First-principles data

an O vacancy with added F near the interface of amorphous Al2O3 on amorphous InGaZn4O7, 0.2 Å into the amorphous InGaZn4O7 from interface 2 by HSE (remark: one site in one model; includes a wider rearrangement of the stack; not checked against measurements) → binding energy (positive if bound) relative to interstitial F 7.0 Å into the amorphous InGaZn$_4$O$_7$, Fermi level at the CBM of amorphous InGaZn$_4$O$_7$ 1.74 eV